Computed values

SrMg2PtIn (space group I4mm), (100) surface, 8.7 Å film / r2SCAN+SOC (remark: doubtful: it includes the strain energy of another functional's geometry) / surface formation energy: 0.85 J m-2
Ca2AgCu2 (space group C2/c), (010) surface, 11.1 Å film / PBEsol / surface formation energy: 0.88 J m-2
SnHg3Se4 (space group I-42m), (100) surface, 9.4 Å film / PBEsol / surface formation energy: 0.36 J m-2
Mg2Zn3S4Te (space group R3m), (11-20) surface, 3.9 Å film / r2SCAN+rVV10 (remark: doubtful: it includes the strain energy of another functional's geometry) / surface formation energy: 0.38 J m-2